Calculated properties

We ran r²SCAN+U on Sr3TiMo2O9 (C2) and found that its gap slope with pressure is -10.0 meV/GPa, its calculated gap slope with log volume is 1.81 eV, its calculated least direct gap slope with log volume is 1.42 eV, its log moment slope with log volume is 0.48 and its hydrostatic bulk modulus is 180 GPa.
When C22H30FeO4 (P-1) is calculated with r²SCAN+rVV10 shifted to the HSE06 gap, the refractive index at 589 nm (at 46° from b) is 1.63, the refractive index at 589 nm (at 48° from a) is 1.64 and the refractive index at 589 nm (at 14° from c) is 1.72.
We ran r2SCAN meta-GGA on Y5IrPd4 (P4/mmm) and found that its formation energy is -0.89 eV per atom.
We ran r²SCAN+U on Na3Ni2OsO6 (C2/m) and found that its sizes of spin moments (with spin-orbit coupling, Ni) is 1.66 μB and its sizes of spin moments (with spin-orbit coupling, Os) is 1.38 μB.
We ran r2SCAN meta-GGA on RbTlW2O8 (P-3m1) and found that its electron effective mass is 7.80 electron masses.
When ZrNb2Ga2 (P4/mbm) is calculated with r2SCAN meta-GGA (remark: metallic, and in good metals electrons carry most of the heat), the bulk over shear modulus is 1.55, the longitudinal sound speed is 6.07 km/s, the transverse sound speed is 3.58 km/s, the mean sound speed is 3.96 km/s, the Debye temperature is 453 K and the minimum lattice thermal conductivity is 1.1 W/(m K).
When Ca4Ni2CuC5 (C2/m) is calculated with r2SCAN meta-GGA, the elastic constant (C44) is 29.9 GPa, the elastic constant (C55) is 76.2 GPa, the elastic constant (C66) is 15.3 GPa, the elastic constant (C15) is -24.3 GPa, the elastic constant (C25) is 2.9 GPa and the elastic constant (C35) is -19.9 GPa.
We ran r2SCAN meta-GGA on WMoNiP3 (C2/m) and found that its interband ε2 (0.5 eV) is 62, its interband ε2 (0.75 eV) is 42, its interband ε2 (1 eV) is 34, its interband ε2 (1.25 eV) is 28, its interband ε2 (1.5 eV) is 22 and its interband ε2 (2 eV) is 22.
We ran HSE06 hybrid DFT on BaLaCuSe2S (Cmcm) and found that its calculated least direct gap is 2.35 eV and its calculated band gap with spin-orbit coupling is 1.95 eV.
We ran HSE06 hybrid DFT on Ba3Fe2AlO9 (P-3m1) and found that its calculated gap of one spin is 2.43 eV.
We ran r2SCAN meta-GGA on Sc4Co7Ge6 (Im-3m) and found that its electrons per atom (filled shells, Sc 3d) is 2.0, its band centre from the Fermi level (filled shells, Sc 3d) is -2.35 eV, its electrons per atom (filled shells, Co 3d) is 7.9, its band centre from the Fermi level (filled shells, Co 3d) is -1.74 eV, its electrons per atom (filled shells, Ge 4s) is 1.4 and its band centre from the Fermi level (filled shells, Ge 4s) is -9.08 eV.
We ran r2SCAN meta-GGA on PtInSi (P4/nmm) and found that its field gradient Vzz (In) is -1.12 ×10²¹ V/m², its field gradient's asymmetry (In) is 0.00, its quadrupole coupling size (In) is 20.9 MHz, its highest NQR line (In) is 3.48 MHz, its field gradient Vzz (Si) is 0.22 ×10²¹ V/m² and its field gradient's asymmetry (Si) is 0.00.
We ran r2SCAN meta-GGA on ScTiGe (P-62m) and found that its mean Bader basin volume (Sc) is 12.3 Å³, its mean Bader basin volume (Ti) is 14.7 Å³ and its mean Bader basin volume (Ge) is 28.9 Å³.
When Tl4YNp3Se8 (R-3m) is calculated with r²SCAN+rVV10, the magnetisation is 0.29 T.
When LaScSn (I4/mmm) is calculated with r2SCAN meta-GGA, the electrons per atom (filled shells, Sn 5s) is 1.4, the band centre from the Fermi level (filled shells, Sn 5s) is -7.25 eV, the electrons per atom (filled shells, Sn 5p) is 3.2 and the band centre from the Fermi level (filled shells, Sn 5p) is -1.87 eV.
When RbYHg2F8 (C2/m) is calculated with r2SCAN meta-GGA, the electron mass (at 25° from [101]) is 0.70 m_e and the electron mass (across that direction) is 0.62 m_e.